- reaction Ir(cyclo[CH2CH2CHCHCH2CHCHCH])(EtCp)* → Ir(EtCp)* + cyclo[CH2CH2CHCHCH2CHCHCH]* on Al/Ir-terminated IrAl(110): harmonic transition-state theory on r2SCAN+rVV10//rev-vdW-DF2 (remark: the same calculation in rev-vdW-DF2 missed its lab check on barriers) log10 of the forward rate constant in s⁻¹ (200 °C) 3.4, log10 of the forward rate constant in s⁻¹ (300 °C) 5.1, log10 of the forward rate constant in s⁻¹ (400 °C) 6.3, log10 of the backward rate constant in s⁻¹ (300 °C, per site at unit coverages) 0.2
- loss of one H atom from adsorbed N2H4 to the Rh(111) surface, leaving NH2NH* and H*, at a NH precoverage of 4.0 per nm², slab area 1.01 × 10⁻¹⁴ cm² per cell: harmonic transition-state theory on optB88-vdW//rev-vdW-DF2 (remark: the same calculation in rev-vdW-DF2 missed its lab check on clean surfaces' barriers) log10 of the forward rate constant in s⁻¹ (200 °C) 4.7, log10 of the forward rate constant in s⁻¹ (300 °C) 6.0, log10 of the forward rate constant in s⁻¹ (400 °C) 6.9, log10 of the backward rate constant in s⁻¹ (300 °C, per site at unit coverages) 5.1
- cyclo[CH(SiI)CHCHCHCH]* → Cp* + SiI* on Ni-terminated δ-Ni2Si(100) (* = adsorbed, axes b < a < c): harmonic transition-state theory on RPBE//rev-vdW-DF2 log10 of the forward rate constant in s⁻¹ (200 °C) 7.1, log10 of the forward rate constant in s⁻¹ (300 °C) 8.2, log10 of the forward rate constant in s⁻¹ (400 °C) 9.0
- SiH2Br2(a) → SiHBr2(a) + H(a) on the Si-terminated (112) face of the tetragonal polymorph of MoSi2: harmonic transition-state theory on RPBE//rev-vdW-DF2 (remark: the reactant is unbound in this method, so this means little) log10 of the forward rate constant in s⁻¹ (200 °C) 8.2, log10 of the forward rate constant in s⁻¹ (300 °C) 8.8, log10 of the forward rate constant in s⁻¹ (400 °C) 9.3
- reaction Al(CH3CH(CH2)CH3)2(EtCp)* → Al(CH3CH(CH2)CH3)2* + (EtCp)* on Al/Co-terminated CoAl(110): harmonic transition-state theory on RPBE//rev-vdW-DF2 (remark: the program warned about an electronic state) log10 of the forward rate constant in s⁻¹ (200 °C) 10.9, log10 of the forward rate constant in s⁻¹ (300 °C) 11.4, log10 of the forward rate constant in s⁻¹ (400 °C) 11.7
- reaction TiF4* + AlCl3* → AlCl3F* + TiF3* on the Al-terminated Al3Ti(110) surface: harmonic transition-state theory on optB88-vdW//rev-vdW-DF2 (remark: the same calculation in rev-vdW-DF2 missed its lab check on barriers) log10 of the forward rate constant in s⁻¹ (200 °C, per site at unit coverages) 2.6, log10 of the forward rate constant in s⁻¹ (300 °C, per site at unit coverages) 4.4, log10 of the forward rate constant in s⁻¹ (400 °C, per site at unit coverages) 5.6, log10 of the backward rate constant in s⁻¹ (300 °C, per site at unit coverages) 12.0
- surface step CH2CHCH2* + O* → CH2CCH2* + OH* on the (111) face of iridium: harmonic transition-state theory on RPBE//rev-vdW-DF2 log10 of the forward rate constant in s⁻¹ (200 °C, per site at unit coverages) -1.8, log10 of the forward rate constant in s⁻¹ (300 °C, per site at unit coverages) 0.7, log10 of the forward rate constant in s⁻¹ (400 °C, per site at unit coverages) 2.5, log10 of the backward rate constant in s⁻¹ (300 °C, per site at unit coverages) 2.7
- the reaction cyclo[CH(SiCl3)CHCHCHCH]* → (Cp)* + SiCl3* on Si-terminated TiSi(210) (axes b < c < a): harmonic transition-state theory on rev-vdW-DF2 (remark: this method missed its lab check on barriers) log10 of the forward rate constant in s⁻¹ (200 °C) 5.6, log10 of the forward rate constant in s⁻¹ (300 °C) 6.8, log10 of the forward rate constant in s⁻¹ (400 °C) 7.6, log10 of the backward rate constant in s⁻¹ (300 °C, per site at unit coverages) -8.5, log10 of the reaction probability per collision from the gas (300 °C) -2.2
- reaction Ru(CH2CHCH2)2(cod)* → Ru(CH2CHCH2)(CH2CHCH)(cod)* + H* on Ru(0001), cod: 1,5-cyclooctadiene: harmonic transition-state theory on RPBE//rev-vdW-DF2 (remark: it probably has a faster way to split; the reactant is unbound in this method, so this means little) log10 of the forward rate constant in s⁻¹ (200 °C) 11.5, log10 of the forward rate constant in s⁻¹ (300 °C) 11.7, log10 of the forward rate constant in s⁻¹ (400 °C) 11.9
- MoOF4(a) → MoF4(a) + O(a) on the Mo(111) facet: harmonic transition-state theory on RPBE//rev-vdW-DF2 (remark: it probably has a faster way to split; a reactant or product has no intact minimum; further bonds break past the saddle) log10 of the forward rate constant in s⁻¹ (200 °C) 5.3, log10 of the forward rate constant in s⁻¹ (300 °C) 6.7, log10 of the forward rate constant in s⁻¹ (400 °C) 7.7, log10 of the reaction probability per collision from the gas (300 °C) 0.0
- surface reaction SiBr3CH3_ads → SiBr3_ads + CH3_ads over W(110): harmonic transition-state theory on RPBE//rev-vdW-DF2 (remark: the path may rise further; only an estimate, as no saddle converged; further bonds break past the saddle; the reactant is unbound in this method, so this means little) log10 of the forward rate constant in s⁻¹ (200 °C) 13.0, log10 of the forward rate constant in s⁻¹ (300 °C) 12.9, log10 of the forward rate constant in s⁻¹ (400 °C) 12.9
- TaNBr2* → TaNBr* + Br* on the N-terminated ε-TaN(10-11) surface: harmonic transition-state theory on rev-vdW-DF2 (remark: this method missed its lab check on barriers) log10 of the forward rate constant in s⁻¹ (200 °C) 9.1, log10 of the forward rate constant in s⁻¹ (300 °C) 9.6, log10 of the forward rate constant in s⁻¹ (400 °C) 10.0, log10 of the backward rate constant in s⁻¹ (300 °C, per site at unit coverages) 8.2
- surface decomposition of SiCl2F2* to SiClF2* + Cl* on the Si termination of CoSi2(111): harmonic transition-state theory on r2SCAN+rVV10//rev-vdW-DF2 (remark: the same calculation in rev-vdW-DF2 missed its lab check on barriers) log10 of the forward rate constant in s⁻¹ (200 °C) 1.7, log10 of the forward rate constant in s⁻¹ (300 °C) 3.6, log10 of the forward rate constant in s⁻¹ (400 °C) 4.9, log10 of the backward rate constant in s⁻¹ (300 °C, per site at unit coverages) -4.5, log10 of the reaction probability per collision from the gas (300 °C) -9.9
- the reaction Ru(CH3)F4* + H* → RuF4* + CH4* on Al-terminated RuAl(100): harmonic transition-state theory on rev-vdW-DF2 (remark: this method missed its lab check on barriers; the saddle is only one stage's, and another may be higher; a much lower path may exist; DFT didn't follow the whole path) log10 of the forward rate constant in s⁻¹ (200 °C, per site at unit coverages) -2.2, log10 of the forward rate constant in s⁻¹ (300 °C, per site at unit coverages) 0.4, log10 of the forward rate constant in s⁻¹ (400 °C, per site at unit coverages) 2.3, log10 of the backward rate constant in s⁻¹ (300 °C, per site at unit coverages) -4.0
- reaction Zn(C2H5)(dmap)* → Zn(dmap)* + C2H5* on Ni(111), dmap: 1-dimethylamino-2-propoxide: harmonic transition-state theory on rev-vdW-DF2 (remark: this method missed its lab check on barriers) log10 of the forward rate constant in s⁻¹ (200 °C) 9.3, log10 of the forward rate constant in s⁻¹ (300 °C) 9.8, log10 of the forward rate constant in s⁻¹ (400 °C) 10.2, log10 of the backward rate constant in s⁻¹ (300 °C, per site at unit coverages) 7.7, log10 of the reaction probability per collision from the gas (300 °C) 0.0
- elementary step Al(CH3)3* → Al(CH3)2* + CH3* over the Al/Sc termination of Al3Sc(111) after deposition of 16.4 Al atoms per nm², slab area 1.16 × 10⁻¹⁴ cm² per cell: harmonic transition-state theory on RPBE//rev-vdW-DF2 (remark: the surface itself rearranges; an adsorbed state may be short-lived; only an estimate, as no saddle converged) log10 of the forward rate constant in s⁻¹ (200 °C) 13.0, log10 of the forward rate constant in s⁻¹ (300 °C) 13.1, log10 of the forward rate constant in s⁻¹ (400 °C) 13.1
- dissociation of adsorbed TiBr3 into adsorbed TiBr2 and adsorbed Br on the Si-terminated (021) surface of C49-TiSi2 (indexed with a < c < b): harmonic transition-state theory on optB88-vdW//rev-vdW-DF2 (remark: the same calculation in rev-vdW-DF2 missed its lab check on barriers; the surface itself rearranges) log10 of the forward rate constant in s⁻¹ (200 °C) 6.9, log10 of the forward rate constant in s⁻¹ (300 °C) 8.0, log10 of the forward rate constant in s⁻¹ (400 °C) 8.7
- scission of surface-bound Ti(NH)Br into surface-bound TiBr and NH on the N/Ti termination of TiN(100): harmonic transition-state theory on r2SCAN+rVV10//rev-vdW-DF2 (remark: the same calculation in rev-vdW-DF2 missed its lab check on barriers; the saddle has no imaginary mode on a rigid slab) log10 of the forward rate constant in s⁻¹ (200 °C) -15.5, log10 of the forward rate constant in s⁻¹ (300 °C) -10.6, log10 of the forward rate constant in s⁻¹ (400 °C) -7.1, log10 of the backward rate constant in s⁻¹ (300 °C, per site at unit coverages) 9.9
- surface reaction CHCHCHCC_ads → CHCHCC_ads + CH_ads over Cu(111): harmonic transition-state theory on rev-vdW-DF2 (remark: this method missed its lab check on barriers) log10 of the forward rate constant in s⁻¹ (200 °C) -4.7, log10 of the forward rate constant in s⁻¹ (300 °C) -1.7, log10 of the forward rate constant in s⁻¹ (400 °C) 0.5, log10 of the backward rate constant in s⁻¹ (300 °C, per site at unit coverages) 9.4
- decomposition of adsorbed SiCl3OC(CH3)(CHC(CH3)(O)) to adsorbed SiCl2OC(CH3)(CHC(CH3)(O)) and an adsorbed chlorine atom on the silicon-terminated (011) surface of RhSi in the MnP structure (indexed with b < a < c): harmonic transition-state theory on r2SCAN+rVV10//rev-vdW-DF2 (remark: the same calculation in rev-vdW-DF2 missed its lab check on barriers; a lower, chelated state may have been missed) log10 of the forward rate constant in s⁻¹ (200 °C) 2.4, log10 of the forward rate constant in s⁻¹ (300 °C) 4.1, log10 of the forward rate constant in s⁻¹ (400 °C) 5.3
- bond scission of adsorbed Al(CH3)Br2 that gives AlBr2* and CH3* on the Al-terminated (110) surface of Al3Ta: harmonic transition-state theory on optB88-vdW//rev-vdW-DF2 (remark: the same calculation in rev-vdW-DF2 missed its lab check on barriers; no saddle, and the path may rise further) log10 of the forward rate constant in s⁻¹ (200 °C) 7.6, log10 of the forward rate constant in s⁻¹ (300 °C) 8.5, log10 of the forward rate constant in s⁻¹ (400 °C) 9.0, log10 of the backward rate constant in s⁻¹ (300 °C, per site at unit coverages) 12.8, log10 of the reaction probability per collision from the gas (300 °C) 0.0
- the reaction SiBr3N(CH3)2* → N(CH3)2* + SiBr3* on Si-terminated tetragonal WSi2(112): harmonic transition-state theory on rev-vdW-DF2 (remark: this method missed its lab check on barriers; the saddle is mainly another motion than the bond's breaking; further bonds break past the saddle) log10 of the forward rate constant in s⁻¹ (200 °C) 5.4, log10 of the forward rate constant in s⁻¹ (300 °C) 6.7, log10 of the forward rate constant in s⁻¹ (400 °C) 7.7, log10 of the backward rate constant in s⁻¹ (300 °C, per site at unit coverages) -4.4, log10 of the reaction probability per collision from the gas (300 °C) -3.6
- scission of surface-bound CCCCC into surface-bound CCC and C2 on the Al/Rh termination of RhAl(110): harmonic transition-state theory on optB88-vdW//rev-vdW-DF2 (remark: the same calculation in rev-vdW-DF2 missed its lab check on barriers) log10 of the forward rate constant in s⁻¹ (200 °C) -6.3, log10 of the forward rate constant in s⁻¹ (300 °C) -3.0, log10 of the forward rate constant in s⁻¹ (400 °C) -0.8, log10 of the backward rate constant in s⁻¹ (300 °C, per site at unit coverages) 1.4
- transfer of CH3CH(CH2)CH3 from adsorbed Al(CH3CH(CH2)CH3)Br to the Al-terminated γ-TiAl(110) surface to leave adsorbed AlBr: harmonic transition-state theory on rev-vdW-DF2 (remark: this method missed its lab check on barriers) log10 of the forward rate constant in s⁻¹ (200 °C) 7.9, log10 of the forward rate constant in s⁻¹ (300 °C) 8.6, log10 of the forward rate constant in s⁻¹ (400 °C) 9.2, log10 of the backward rate constant in s⁻¹ (300 °C, per site at unit coverages) 11.6